the gas-phase dissociation BBr3(PMe3)⁻ (in loosely held pieces) → BBr2(PMe3)⁻ + Br was studied in ωB97M-V//ωB97X-D3(BJ) (remark: not checked against measurements), where its dissociation energy at 0 K equals 3.83 eV. rutile TiO2 with 2 Al for Ti and 1 O vacancy in 8 formula units (lowest arrangement found, (100) film at +1% biaxial strain, space group P1) was studied in r2SCAN+rVV10 (remark: not checked against measurements), where its share of O in the valence band edge equals 0.98, its share of Ti in the conduction band edge equals 0.89 and its share of O in the conduction band edge equals 0.09. An unsupported (111) film with a thickness of 0.9 nm, made of Pt (platinum) (Fm-3m) (at 300 K, for charge transport in the [1-21] direction in a slab of 4 atomic planes) was studied in RPBE on rescaled PBEsol geometries (remark: not checked against measurements), where its ballistic conductance per width equals 20.9 G₀/nm, its ballistic conductance per cross-sectional area equals 1.75 ×10¹⁵ S/m², its ratio to the bulk's ballistic conductance per area equals 0.860 and its ratio to the bulk's conductivity (at the same constant relaxation time) equals 0.790. one N atom filling a single Nb vacancy 1.2 Å beneath the Si-terminated (10-12) facet of NbSi2 (nitrogen relaxes away from the ideal site) was studied in rev-vdW-DF2, where its height of N above the clean surface's top atoms equals 0.31 Å, its displacement of N from the lattice site equals 1.85 Å, its distance from N to the nearest Si equals 1.68 Å, its Bader charge of N equals -1.93 e and its largest displacement of a host atom equals 1.06 Å.